Calculated properties

Task: estimate the PET-MAD-S 1.6+D3(BJ) (machine-learned potential) result for aluminum vanadate (I41/amd, tetragonal).
Answer: C44 115.7 GPa and νH 0.354

Q: What does PET-OMat-S (machine-learned potential) give for Cr7Ge (I4/mmm, tetragonal)?
A: The C44 is 101.8 GPa, the νH is 0.207, the speed of sound (longitudinal, polycrystalline) is 5.996 km s⁻¹, the vt (polycrystal) is 3.646 km s⁻¹ and the ΘD (elastic) is 523.9 K.

Task: estimate the EAM (force field) result for Pt3Cu2 (R-3m).
Answer: C44 48.18 GPa, νH 0.365, speed of sound (longitudinal, polycrystalline) 3.848 km s⁻¹, vt (polycrystal) 1.774 km s⁻¹ and ΘD (elastic) 248.6 K

Task: estimate the PET-MAD-S 1.6 (machine-learned potential) result for ordered GaP0.125As0.5Sb0.375 (R3m, rhombohedral).
Answer: C44 32.99 GPa, νH 0.242, hardness (Vickers, empirical estimate) 5.527 GPa, speed of sound (longitudinal, polycrystalline) 4.519 km s⁻¹, vt (polycrystal) 2.637 km s⁻¹ and ΘD (elastic) 298.9 K

Q: What does MACE-MPA-0 (machine-learned potential) give for V4C2GaSn (P-6m2, hexagonal)?
A: The C44 is 85.88 GPa, the νH is 0.272, the speed of sound (longitudinal, polycrystalline) is 6.444 km s⁻¹, the vt (polycrystal) is 3.605 km s⁻¹ and the ΘD (elastic) is 510.9 K.

Task: estimate the PET-OMAD-S (machine-learned potential) result for Hf3Ta5 (P4/mmm, tetragonal).
Answer: C44 32.35 GPa, νH 0.415, speed of sound (longitudinal, polycrystalline) 3.165 km s⁻¹, vt (polycrystal) 1.208 km s⁻¹ and ΘD (elastic) 152.9 K

Q: What does PET-OMat-S+D3(BJ) (machine-learned potential) give for ordered Ga0.75Al0.25As0.75Sb0.25 (R3m, rhombohedral)?
A: The C44 is 31.13 GPa, the νH is 0.259, the hardness (Vickers, empirical estimate) is 5.347 GPa, the speed of sound (longitudinal, polycrystalline) is 4.683 km s⁻¹, the vt (polycrystal) is 2.670 km s⁻¹ and the ΘD (elastic) is 304.8 K.

Q: What does PBEsol give for Ta3Pb4NaO12 (Im-3m, cubic)?
A: The C44 is 57.42 GPa, the νH is 0.290, the speed of sound (longitudinal, polycrystalline) is 4.986 km s⁻¹, the vt (polycrystal) is 2.712 km s⁻¹ and the ΘD (elastic) is 378.8 K.

Q: What does HSE06 give for NiMnSe2O8 (P-3m1, trigonal) (remark: not the ground state)?
A: The C44 is 20.65 GPa, the maximum spin magnetic moment on a single atom is 4.589 μ_B, the νH is 0.340, the speed of sound (longitudinal, polycrystalline) is 5.601 km s⁻¹, the vt (polycrystal) is 2.755 km s⁻¹ and the ΘD (elastic) is 392.9 K.

Q: What does PET-OMat-S (machine-learned potential) give for RuTa2Ge2 (P4/mbm, tetragonal) (same cell size and shape as Hf2RuGe2)?
A: The C44 is 65.16 GPa, the νH is 0.290, the speed of sound (longitudinal, polycrystalline) is 4.416 km s⁻¹, the vt (polycrystal) is 2.401 km s⁻¹ and the ΘD (elastic) is 308.3 K.

Task: estimate the PET-OMat-S (machine-learned potential) result for RuZrVN2 (R3m).
Answer: C44 22.04 GPa, νH 0.412, speed of sound (longitudinal, polycrystalline) 5.750 km s⁻¹, vt (polycrystal) 2.220 km s⁻¹ and ΘD (elastic) 328.9 K

Task: estimate the GFN1-xTB (tight binding) result for Ag8Ge (I4/mmm, tetragonal).
Answer: C44 29.24 GPa, νH 0.426, speed of sound (longitudinal, polycrystalline) 3.749 km s⁻¹, vt (polycrystal) 1.343 km s⁻¹ and ΘD (elastic) 171.4 K

Q: What does PET-OMAD-S (machine-learned potential) give for Al2MoTi3 (P-3m1, trigonal)?
A: The C44 is 47.03 GPa, the νH is 0.335, the speed of sound (longitudinal, polycrystalline) is 6.207 km s⁻¹, the vt (polycrystal) is 3.089 km s⁻¹ and the ΘD (elastic) is 413.1 K.

Q: What does MACE-MPA-0 (machine-learned potential) give for ordered In0.8Ga0.2N (R-3m, rhombohedral)?
A: The C44 is 88.35 GPa, the νH is 0.287, the speed of sound (longitudinal, polycrystalline) is 6.030 km s⁻¹, the vt (polycrystal) is 3.293 km s⁻¹ and the ΘD (elastic) is 473.6 K.

Q: What does PET-OMat-S (machine-learned potential) give for FeNi12Ag3 (P4/mmm)?
A: The C44 is 99.90 GPa, the νH is 0.315, the speed of sound (longitudinal, polycrystalline) is 5.341 km s⁻¹, the vt (polycrystal) is 2.777 km s⁻¹ and the ΘD (elastic) is 403.5 K.

Q: What does PET-OMat-S (machine-learned potential) give for AlTaNi2 (P4/mmm)?
A: The C44 is 119.9 GPa, the νH is 0.315, the speed of sound (longitudinal, polycrystalline) is 5.229 km s⁻¹, the vt (polycrystal) is 2.715 km s⁻¹ and the ΘD (elastic) is 383.6 K.
In experiments on AlTaNi2 (Heusler, Fm-3m), the Debye temperature is 299 K.